DFT results

According to r²SCAN, rhombohedral Na₄ScNp₃S₈ (R3̄m) has a magnetisation μ0M of 0.38 T.
According to r2SCAN+rVV10, monoclinic Cs₂US₂Cl₄ (C2/m) has a calculated minimum vertical gap between the valence and conduction bands of 1.46 eV and a calculated E_gap with SO coupling of 1.11 eV.
According to r2SCAN+rVV10, monoclinic Cs₂HgU₃S₈ (Cm) has a shortest U–S bond length of 2.60 angstrom, a shortest Hg–S bond length of 2.99 angstrom and a shortest Cs–S bond length of 3.41 angstrom.
At the r²SCAN level, monoclinic Ca₃NiGa₃ (C2/m) shows a Ni 3d orbital occupancy per atom of 9.0, an occupied Ni 3d band center relative to the Fermi level of -1.75 eV, a Ga 4s orbital occupancy per atom of 1.5, an occupied Ga 4s band center relative to the Fermi level of -6.07 eV, a Ga 4p orbital occupancy per atom of 2.8 and an occupied Ga 4p band center relative to the Fermi level of -1.84 eV.
According to r²SCAN, tetragonal CaPdF₄ (I4/mcm) has a shear elastic modulus of 34.9 GPa, an elastic modulus (E) of 92.3 GPa, a Poisson's ratio ν of 0.32, a crystal density of 4.59 g/cc, an incompressibility K of 84.9 GPa and a universal anisotropy index A^U of 0.38. Experiment gives it a density of 4.59 g/cm³ (KBrF4 type, pycnometry).
At the r²SCAN level, Mg15Mn (P-6m2) shows a Mn magnetic moment of 4.30 μ_B.
At the r²SCAN level, trigonal DyCu₂InO₄ (P3̄m1) (remark: 4f levels left out) shows a hull distance of 42 meV per atom and a crystal density of 6.69 g/cc.
According to r2SCAN+rVV10, triclinic C₄H₅O₃F₃ (P1̄) has a ⟨q_Bader⟩(C) of 1.04 e, a ⟨q_Bader⟩(H) of 0.30 e, a ⟨q_Bader⟩(O) of -1.21 e and a ⟨q_Bader⟩(F) of -0.68 e.
At the r²SCAN level, orthorhombic VMn₆Al₅ (Immm) shows a V magnetic moment of -1.93 μ_B.
According to r²SCAN, tetragonal Hf₂FeCoRh₂Al₂ (P4̄m2) has an electric field gradient Vzz at Hf of 1.17 ×10²¹ V/m², a ηQ(Hf) of 0.94, an absolute value of eQV_zz/h at the hafnium nucleus of 95.1 MHz, a highest ν_NQR(Hf) of 18.4 MHz, an electric field gradient Vzz at Fe of -0.31 ×10²¹ V/m² and a ηQ(Fe) of 0.00.
According to r²SCAN, cubic MnFeNiAl (F4̄3m) has a shortest Fe–Al bond length of 2.48 angstrom, a shortest Mn–Fe bond length of 2.48 angstrom and a shortest Mn–Ni bond length of 2.48 angstrom.
At the r2SCAN+rVV10 level, triclinic CH₆CaN₂O₁₀Re₂ (P1̄) shows a me* at 11° from [110] of 13 m₀, a me* at 9° from [101] of 20 m₀ and a me* at 14° from [11̄1̄] of 34 m₀.
At the r²SCAN level, tetragonal SrNi₂GeAs (I4mm) shows a shear elastic modulus of 38.8 GPa, an elastic modulus (E) of 99.1 GPa, a Poisson's ratio ν of 0.28, a crystal density of 6.61 g/cc, an incompressibility K of 69.5 GPa and a universal anisotropy index A^U of 0.80.
At the r²SCAN level, trigonal Ca₆N₃H₂I (P3̄m1) shows a shortest Ca–N bond length of 2.44 angstrom, a shortest Ca–H bond length of 2.68 angstrom and a shortest Ca–I bond length of 3.25 angstrom.
At the r2SCAN+rVV10 level, monoclinic HgN₂Br₂ (C2/m) shows a hull distance of 10 meV per atom, an E_coh per atom of 2.99 eV atom⁻¹, a crystal density of 4.69 g/cc and a ΔHf (incl. SOC) of -0.331 eV atom⁻¹.
At the r²SCAN level, monoclinic Ag₂Mn₂AlS₆ (C2/m) shows a magnetic moment per atom of 0.64 μ_B/atom.